First-principles data

With r2SCAN+rVV10, we obtain for Fr2HCl [No. 166] a me* (DOS) of 0.46 m0, an effective DOS Nc (T = 300 K) of 7.9e+18 cm^-3, a splitting between the lowest and second-lowest conduction bands of 1.65 eV, a mh of 5.7 m0, a valence band DOS mass of 13 m0 and a valence band effective density of states Nv at 300 K of 1.2e+21 cm^-3.